crystal; symmetry; case; functional; density of states within about 0.4 eV of the Fermi level [states/eV per atom]
WTiTe4; -; sheet; r²SCAN; 0.597
Ta4CN; P-3m1; molybdenum-on-tantalum substitution (Mo_{Ta}) (next to 3 C), 1/16 substitution; PBEsol; 0.368